compound  space group  case  functional  remark  result
4H-carborundum  P63mc, #186  Al at the Si position paired with a C-on-Si antisite defect (AlSi–CSi), 4H polytype, charge 0, spin 1/2, on the quasi-cubic site of Si and the quasi-cubic site of Si, about C1 symmetry, nucleus: Si with 4 C at 1.86 to 1.94 Å, 1.94 Å from the atom with the most spin  PBEsol on HSE06 geometries  -  atomic spin population (Voronoi partitioning) 0.005 electrons
GaEt3 adsorbed on bare Ni(111)  -  coverage 1.20 per nm², intact  r²SCAN+rVV10  at best metastable, as a reacted form is lower in r2SCAN+rVV10  q_ads (Bader, net) -0.16 e; Δφ upon adsorption -0.80 eV; absolute value of the Hirshfeld magnetic moment on the adsorbate 0.04 μB